First-principles data

Q: What does r2SCAN give for Ta₃FeN (space group No. 63)?
A: The Ta 5d partial density of states at the Fermi level per eV per Ta atom is 0.57, the Fe 3d partial density of states at the Fermi level per eV per Fe atom is 0.79 and the N 2p partial density of states at the Fermi level per eV per N atom is 0.051.

Task: estimate the r2SCAN result for Rh₄Ir₅ (space group No. 139).
Answer: Rh 4d partial density of states at the Fermi level per eV per Rh atom 0.84 and Ir 5d partial density of states at the Fermi level per eV per Ir atom 0.94

Q: What does r2SCAN give for Ba₇Sr₂ (space group No. 189)?
A: The Ba 5d partial density of states at the Fermi level per eV per Ba atom is 0.90 and the Sr 4d partial density of states at the Fermi level per eV per Sr atom is 0.57.

Q: What does r2SCAN give for Sc2MgRh2 (space group Immm)?
A: The Sc 3d partial density of states at the Fermi level per eV per Sc atom is 0.65 and the Rh 4d partial density of states at the Fermi level per eV per Rh atom is 0.28.

Q: What does r2SCAN give for MgCoGa₄ (space group No. 51)?
A: The Co 3d partial density of states at the Fermi level per eV per Co atom is 0.38, the Ga 4s partial density of states at the Fermi level per eV per Ga atom is 0.027 and the Ga 4p partial density of states at the Fermi level per eV per Ga atom is 0.16.

Q: What does r2SCAN give for ScCo₂GeC (space group No. 63)?
A: The Sc 3d partial density of states at the Fermi level per eV per Sc atom is 0.28, the Co 3d partial density of states at the Fermi level per eV per Co atom is 0.48, the Ge 4s partial density of states at the Fermi level per eV per Ge atom is 0.012, the Ge 4p partial density of states at the Fermi level per eV per Ge atom is 0.12 and the C 2p partial density of states at the Fermi level per eV per C atom is 0.16.

Task: estimate the r2SCAN result for Mg₂Rh₅PtB₂ (space group No. 127).
Answer: Rh 4d partial density of states at the Fermi level per eV per Rh atom 0.97, Pt 5d partial density of states at the Fermi level per eV per Pt atom 1.65 and B 2p partial density of states at the Fermi level per eV per B atom 0.15

Task: estimate the r2SCAN result for Ba₃Cu (space group No. 123).
Answer: Ba 5d partial density of states at the Fermi level per eV per Ba atom 0.76 and Cu 3d partial density of states at the Fermi level per eV per Cu atom 0.050